## AsMn₃Rh₄ in R3̄m, No. 166
r2SCAN+rVV10 results
largest atomic moment: 3.98 μB
magnetisation: 1.48 T
size of the spin polarisation at Fermi level: 91 %
lead of parallel spins over the best other order: 25 meV per magnetic atom